Calculated properties

Calculations on a Co(Cu) center in Cu₃AsS₄ (P4̄3m, cubic) (1 in 12) with LDA (remark: doubtful: it includes the strain energy of another functional's geometry) yield a substitution energy of 0.14 eV.